First-principles data

According to GGA-PBEsol, KNa2Pb2Cl8 (space group P-1) has a volume of 30.4 Å³/atom.
At the optB86b-vdW level, cubic Kr (space group Im3̄m) (at a pressure of 2 GPa) shows a volume of 36.0 Å³/atom.
According to HISS, tetragonal ZrCoNi₆ (space group P4/mmm) has a volume of 12.2 Å³/atom.
At the HSE level, triclinic ZnGa₂S₂TeSe (space group P1) shows a volume of 24.4 Å³/atom.
According to GGA-PBEsol, Pd5In (space group Cmmm) has a volume of 15.2 Å³/atom.
At the HSE level, tetragonal Ta₂Si (space group I4/mcm) (uniaxially strained by -1.6% along [100]) shows a volume of 15.9 Å³/atom.
At the EAM (force field) level, rhombohedral FeNi₂Au (space group R3̄m) shows a volume of 12.9 Å³/atom.
At the GGA-PBEsol level, orthorhombic Sn₂BiSbSe₅ (space group Cmc2₁) shows a volume of 28.2 Å³/atom.